DFT results

Mn at the Σ7 symmetric tilt GB with (321) boundary plane and [-111] rotation axis in fcc Cu (replacing copper 1.1 Å from the grain-boundary plane, one solute atom for every 0.96 nm²) was studied in r²SCAN (remark: this method missed its lab check), where its segregation energy ΔE_seg from a bulk Cu substitutional site (negative if bound) equals -0.13 eV.